Calculated properties

Crystal, Case, Functional, Remark, Desorption energy of the etch product [eV]
SrF2(111), "reaction Sr(NH2)* + F* → Sr vacancy + SrF(NH2)(g) at a top Sr atom (originally bonded to 7 F), 1.29 nm² cell", ωB97M-V//r2SCAN+rVV10, not checked against measurements, 6.54
six-coordinate site of α-AlF3(01-12), "reaction Al(hfac)2* + F* → Al vacancy + AlF(hfac)2(g) at a top Al atom (originally bonded to 6 F), lateral cell area of 1.92 nm²", rev-vdW-DF2//r2SCAN+rVV10, not checked against measurements; a state may be metastable, 4.48
5-coordinated surface site of FeF3 (01-12), "reaction FeCl* + 2 F* → Fe vacancy + FeF2Cl(g) at a top Fe atom (originally bonded to 5 F), lateral cell area of 1.33 nm²", ωB97M-V//r2SCAN+rVV10, not checked against measurements; a state may be metastable, 4.73
"fluorinated β-Ga2O3(010), with 11.6 F per nm²", "reaction Ga(CF3COO)* + 2 F* → Ga vacancy + GaF2(CF3COO)(g) at a top Ga atom (originally bonded to 3 F and 2 O), 1.37 nm² cell", ωB97M-V//r2SCAN+rVV10, "not checked against measurements; the surface is metastable, as it has a lower form", 5.60
ZnF2(101) surface, "reaction Zn(acac)* + F* → Zn vacancy + ZnF(acac)(g) at a top Zn atom (originally bonded to 5 F), lateral cell area of 1.32 nm²", ωB97M-V//r2SCAN+rVV10, not checked against measurements, 3.53
fluorinated In2O3(111) surface of the bixbyite phase at a F coverage of 3.4 nm⁻², "reaction In(THF)* + 3 F* → In vacancy + InF3(THF)(g) at a top In atom (originally bonded to 3 O and 3 F), lateral cell area of 1.78 nm²", rev-vdW-DF2//r2SCAN+rVV10, not checked against measurements; a state may be metastable, 4.81
NiF2(110) surface, "reaction Ni(C2H5)2* → Ni vacancy + Ni(C2H5)2(g) at a top Ni atom (originally bonded to 5 F), lateral cell area of 1.20 nm²", HSE06-D3(BJ)//r2SCAN+rVV10, not checked against measurements; electrons also move or pair, 2.01
"chlorinated monoclinic HfO2(-111), with 9.2 Cl per nm²", "reaction Hf(OH)2* + 2 Cl* → Hf vacancy + HfCl2(OH)2(g) at a top Hf atom (originally bonded to 4 O and 3 Cl), 1.31 nm² cell", rev-vdW-DF2//r2SCAN+rVV10, not checked against measurements; a state may be metastable; includes the strain of a crowded layer; may include a rearrangement of the surface, 2.61
six-coordinated surface site of ScF3(100), "reaction Sc(OCH3)* + 2 F* → Sc vacancy + ScF2(OCH3)(g) at a top Sc atom (originally bonded to 6 F), lateral cell area of 1.62 nm²", r2SCAN+rVV10, not checked against measurements; includes a rearrangement of the surface; the vacancy's form may be peculiar to r2SCAN+rVV10, 4.75
"fluorinated rutile SnO2(110), with 9.3 F per nm²", "reaction Sn(tfac)* + 3 F* → Sn vacancy + SnF3(tfac)(g) (tfac = trifluoroacetylacetonate) at a top Sn atom (originally bonded to 5 O and 1 F), 1.29 nm² cell", HSE06-D3(BJ)//r2SCAN+rVV10, not checked against measurements; sensitive to the slab's thickness, 5.21
β-ZrF4(100) bearing one additional ZrF4 unit, "reaction Zr(en)* + 4 F* → ZrF4(en)(g) (en = ethylenediamine) at the added Zr atom (originally bonded to 6 F), lateral cell area of 1.54 nm²", rev-vdW-DF2//r2SCAN+rVV10, not checked against measurements, 2.53
Ni(111) with an adatom, "reaction Ni(PF3)* → Ni(PF3)(g) at the added Ni atom (originally bonded to 3 Ni), 1.30 nm² cell", RPBE//r2SCAN+rVV10, not checked against measurements; a state may be metastable, 2.23
β-ZrF4(100), "reaction Zr(dmae)3* + F* → Zr vacancy + ZrF(dmae)3(g) (dmae = 2-dimethylaminoethoxide) at a top Zr atom (originally bonded to 6 F), 1.54 nm² cell", ωB97M-V//r2SCAN+rVV10, not checked against measurements; a state may be metastable, 4.37
a-SiO2 with free OH at 1.4 per nm², "reaction Si(acac)4* + 4 H* (on O) → Si vacancy holding 4 H + Si(acac)4(g) at a top Si atom (originally bonded to 4 O), lateral cell area of 1.45 nm²", RPBE//r2SCAN+rVV10, "not checked against measurements; a state may be metastable; another Si also takes a fifth neighbour, which the equation doesn't show; one patch of a glass that a learned potential made; the site is in a strained three-membered ring; the surface is metastable, as it has a lower form", 0.23
BaF2(111), "reaction Ba(C2H5)* + F* → Ba vacancy + BaF(C2H5)(g) at a top Ba atom (originally bonded to 7 F), 1.48 nm² cell", rev-vdW-DF2//r2SCAN+rVV10, not checked against measurements, 5.15
LaCl3(10-10) surface, "reaction La(NMe2)2* + Cl* → La vacancy + LaCl(NMe2)2(g) at a top La atom (originally bonded to 8 Cl), lateral cell area of 1.96 nm²", r2SCAN+rVV10, not checked against measurements, 4.68
m-HfO2(-111) fluorinated to 18.3 F per nm², "reaction Hf(THF)2* + 4 F* → Hf vacancy + HfF4(THF)2(g) at a top Hf atom (originally bonded to 6 F; already out on the surface, 6.3 Å from its lattice site), 1.31 nm² supercell with the surface rebuilt", ωB97M-V//r2SCAN+rVV10, "not checked against measurements; the surface has many rebuilt forms, and lower ones may exist; the surface is metastable, as it has a lower form", 4.05
YF3(010) with an extra YF3 formula unit, "reaction Y(acac)3* → Y(acac)3(g) at the added Y atom (originally bonded to 6 F), lateral cell area of 1.66 nm²", RPBE//r2SCAN+rVV10, not checked against measurements, -1.17
MnCl2(10-14) surface, "reaction Mn(Me2amd)2* → Mn vacancy + Mn(Me2amd)2(g) (Me2amd = N,N'-dimethylacetamidinate) at a top Mn atom (originally bonded to 5 Cl), lateral cell area of 1.58 nm²", r2SCAN+rVV10, not checked against measurements, 2.86
CoCl2(10-14), "reaction Co(OH)* + Cl* → Co vacancy + CoCl(OH)(g) at a top Co atom (originally bonded to 5 Cl), 1.49 nm² cell", RPBE//r2SCAN+rVV10, not checked against measurements, 1.24
SnF4(001), "reaction Sn(THF)2* + 4 F* → Sn vacancy + SnF4(THF)2(g) at a top Sn atom (originally bonded to 6 F), 1.65 nm² cell", HSE06-D3(BJ)//r2SCAN+rVV10, not checked against measurements; a state may be metastable, 3.52
CdF2(111) surface, "reaction CdBr* + F* → Cd vacancy + CdFBr(g) at a top Cd atom (originally bonded to 7 F), lateral cell area of 1.50 nm²", HSE06-D3(BJ)//r2SCAN+rVV10, not checked against measurements, 4.24
amorphous GaF3 model, "reaction Ga(NH3)* + 3 F* → Ga vacancy + GaF3(NH3)(g) at a top Ga atom (originally bonded to 5 F), lateral cell area of 1.39 nm²", r2SCAN+rVV10, not checked against measurements; one site of one small amorphous model, 3.07
fluorinated Y2O3(111) surface of the bixbyite phase at a F coverage of 3.1 nm⁻², "reaction YH* + 2 F* → Y vacancy + YHF2(g) at a top Y atom (originally bonded to 3 O and 3 F), lateral cell area of 1.94 nm²", r2SCAN+rVV10, not checked against measurements, 8.66